DFT results

With r2SCAN, we obtain for LaPdZn2Ga (space group Imm2) a nearest-neighbour Zn–Ga distance of 2.47 angstrom, a nearest-neighbour Pd–Ga distance of 2.52 angstrom, a smallest zinc–zinc separation d_min of 2.54 angstrom and a nearest-neighbour La–Pd distance of 3.24 angstrom.